Crystal; Symmetry; System; Theory; Density of states within about 0.2 eV of the Fermi level [states/eV per atom]
HfVGe; P4/nmm; (001) surface, 14.4 Å film; PBEsol; 1.004
tetragonal Y₄SiGeS₂; I-4m2; -; r2SCAN; 0.157